DFT results

r²SCAN on r²SCAN+rVV10 geometries predicts that 2H-WSe₂ (P63/mmc) with a substitutional Tc_W density of 6.7×10²⁰ cm⁻³ (4.17% of the W sublattice) (layered bulk, q = 0 dopants in a periodic supercell, cell fixed at the host r2SCAN+rVV10 lattice, dopant site mm2, spin-orbit coupling not included) (remark: not checked against measurements; another form is close in energy, and other methods may prefer it; other states lie between the host-like edges) has a calculated energy gap between the highest occupied and lowest unoccupied bands of the doped cell on the k-point mesh of 0.198 eV. LAK on r²SCAN geometries gives a Ga atom (neighbours O at 1.82, 1.84 and 1.90 Å; H at 1.60 Å; nearest metal Ga at 3.06 Å; 1.6 Å from the defect) at an O vacancy holding one H (charge -1; as H on metal; the missing O was bonded to 2 In and 1 Ga; nearest metals In at 2.0 Å, In at 2.1 Å, Ga at 2.1 Å, Zn at 2.7 Å and Zn at 3.2 Å) in a-InGaZnO (In:Ga:Zn = 2:1:1) (remark: such values missed their lab check; a learned potential made the glass; it may ionize in a larger cell; metals trap two of the electrons, and in HSE06 such forms are almost never as stable as charge +1) a gallium-71 quadrupolar coupling C_Q of -16.1 MHz and a quadrupole asymmetry parameter η of 0.82. HSE predicts that Se substituting for N in 2H-AlN (charge 0, spin 1/2, about Cs symmetry, nucleus: Al with 4 N at 1.88 to 1.92 Å, 3.27 Å from the atom with the most spin) has a ²⁷Al C_Q of -2.72 MHz, a η of 0.48, a spin density integrated over the atom's Voronoi cell of 0.011 electrons, a s-orbital spin population in the atom's PAW sphere of 0.005 electrons and a l = 1 component of the spin population in the atom's PAW sphere of 0.003 electrons. HSE06 on r²SCAN geometries gives an O atom (bonded to 4 In; 2.50 Å from the defect) at interstitial H (charge -1; as H on metal; nearest metals Zn at 1.7 Å, Zn at 2.0 Å, In at 2.0 Å, In at 2.8 Å and Zn at 3.3 Å) in amorphous oxide of In and Zn in the atomic ratio 1:2 (remark: such values missed their lab check; a learned potential made the glass; it may ionize in a larger cell; usually not the lowest form at this charge) a C_Q(¹⁷O) of -1.47 MHz. DD-RSH-CAM gives the Ta interstitial in rhombohedral Bi₂Se₃ (R3̄m) (remark: a lower state may be missing; spin-orbit coupling matters here, and is left out; less sure for a partly filled d or f shell; a charge may not be stable; this method missed its lab check) a (+4/+3) defect level above the top of the valence band of 0.61 eV and a (+4/+3) defect level below the bottom of the conduction band of 0.14 eV. transition-state theory with Eckart tunneling on PBE0-D3(BJ)//ωB97X-D3(BJ) predicts that the bimolecular gas-phase exchange Rh(CH₂CHCH₂)(CO)₂ + In(CH₃)₃ → Rh(CH₃)(CO)₂ + In(CH₂CHCH₂)(CH₃)₂ (remark: not checked against measurements; in ωB97M-V at 300 °C it's limited by the products' separation, so only an upper bound) has a log10 of the high-pressure-limit rate constant (cm³ molecule⁻¹ s⁻¹) at 100 °C of -30.2, a log10 of the high-pressure-limit rate constant (cm³ molecule⁻¹ s⁻¹) at 200 °C of -25.6, a log10 of the high-pressure-limit rate constant (cm³ molecule⁻¹ s⁻¹) at 300 °C of -22.5 and a log10 of the high-pressure-limit rate constant (cm³ molecule⁻¹ s⁻¹) at 400 °C of -20.5. r²SCAN gives MgZnO2 (Pmc21) with Mo on 12.5% of the Zn sites (2.6×10²¹ cm⁻³) (ordered alloy, periodic array of neutral dopants, at the undoped r2SCAN lattice, lowest competing form, site symmetry 1) (remark: not checked against measurements) an energy relative to the preferred form with site symmetry m of 0.06 eV, an interatomic distance from Mo averaged over its first nearest neighbors (1NN) of 2.117 angstrom, a shortest bond length around Mo of 2.014 angstrom, a longest first-neighbour distance around the molybdenum atom of 2.278 angstrom, a displacement of the Mo atom from its ideal lattice site of 0.35 angstrom and a magnetic moment per dopant atom of 3.89 Bohr magnetons. DD-PBE0 on HSE06 geometries predicts that a Ga-on-As antisite defect paired with a Ga-on-As antisite defect in zinc blende GaAs (charge -1, spin 1/2, about C1 symmetry, nucleus: Ga with 4 As at 2.44 to 2.46 Å, 6.13 Å from the atom with the most spin) (remark: sensitive to the k-mesh) has a spin density integrated over the atom's Voronoi cell of 0.029 electrons. LAK on r²SCAN geometries predicts that an O atom (bonded to 2 In and 1 Ga at 1.85 to 2.17 Å) in amorphous oxide of In and Ga in the atomic ratio 1:1 (non-defective cell, melt-quench realization 5) (remark: such values missed their lab check; a learned potential made the glass) has a C_Q(¹⁷O) of 5.44 MHz. harmonic transition-state theory on r²SCAN+rVV10//rev-vdW-DF2 gives the reaction Ni(Me-amd)* → Ni(CH3NC(CH3)NCH2)* + H* on Al-terminated Ni2Al3(10-11) (Me-amd: N,N'-dimethylacetamidinate) (remark: the same calculation in rev-vdW-DF2 missed its lab check on barriers; the barrier may be too low, as DFT didn't follow the whole path) a log10 of the forward rate constant in s⁻¹ at 200 °C of 7.9, a log10 of the forward rate constant in s⁻¹ at 300 °C of 8.8, a log10 of the forward rate constant in s⁻¹ at 400 °C of 9.4 and a log₁₀(k_−1/s⁻¹), reverse step, per site with θ = 1 for each reacting adsorbate, T = 300 °C of 5.8. rev-vdW-DF2 predicts that the elementary step *H₂O₂ → *OOH + *H on Rh(111) in the presence of 1.9 adsorbed MeCp per nm² (supercell area of 1.57 nm²) (remark: this method missed its lab check on clean surfaces' barriers) has an intrinsic activation energy of the surface step, from the adsorbed reactant of 0.49 eV. r²SCAN+rVV10 gives HBr adsorbed on chlorinated α-Al₂O₃(0001) bearing 5.1 terminal Cl and 5.1 bridging OH per nm² (non-dissociative adsorption, θ = 0.73 nm⁻²) a shortest H···Cl hydrogen-bond distance (adsorbate Br-H donor) of 2.23 angstrom and a largest change in Br–H bond distance upon adsorption of 0.019 angstrom. HSE gives interstitial H near the interface of HfO2 on In-terminated InP(001) (0.5 Å into the amorphous HfO2 from interface 2, the lower cation-terminated (001) face of InP against HfO2, bonded to 1 H at charge +1, bonded to 1 Hf + 1 In at charge -1, Fermi level at the VBM of InP, against H2 molecules) (remark: one site in one model; not checked against measurements) an E^f (q = -1) of 1.91 eV. HSE06 ΔSCF on r²SCAN+rVV10 geometries gives a surface O atom (bonded to 3 La, and to Al of the adsorbate; 0.3 Å below the adsorbate-free surface's top heavy atom) beside the adsorbed product of the step O-AlMeCl* + H2O → O-AlCl(OH)* + CH4 (earlier: AlMe2Cl monomer binds at O-H and loses Me as CH4) on hydroxylated hexagonal La2O3(0001), with 10.0 OH per nm² (coverage 0.83 per nm²) (remark: its lab check passed, but had no case like this; one of several forms of this termination; the surface is metastable, as it has a lower form; the product may have lower forms; a little less sure, as it converged slowly) an O 1s binding energy (referenced to the vacuum level of the adsorbate-free surface, calibrated to one measured line) of 532.76 eV. r²SCAN+rVV10 predicts that a shorted capacitor of wurtzite ZnO (0001) between N-ended TiN(111) electrodes (8 cation planes thick, rock-salt TiN strained to fit the film, single domain, planes counted from the interface that the polarization points away from) (remark: not checked against measurements; an electrode reconstructed; an interface reacted) has an out-of-plane polar cation–anion displacement in cation layer 7 of 0.62 angstrom and an out-of-plane polar cation–anion displacement in cation layer 8 of 0.66 angstrom. HSE06+D3(BJ) gives an S vacancy with added H near the interface of amorphous SiO2 on monolayer MoS2 (1.5 Å into the monolayer MoS2 from interface 1) (remark: one site in one model; a broken-symmetry spin state; not checked against measurements) a binding energy (positive if bound) relative to interstitial H 0.4 Å into the monolayer MoS2 (Fermi level at the CBM of monolayer MoS2) of 1.8 eV.